Computed values

SCAN+rVV10 gives MgHg2S3 (Cm) (Imm2 atomic arrangement) an energy relative to the Cc order of 0.096 meV/atom.

r2SCAN predicts that Mg3S2Se (Imm2) has an energy relative to the Cc order of 0.215 meV/atom.

HSE06 gives Zn2SnAs3 (Cm) (Cm order) (remark: doubtful: it includes the strain energy of another functional's geometry) an energy relative to the Cc order of 6.046 meV/atom.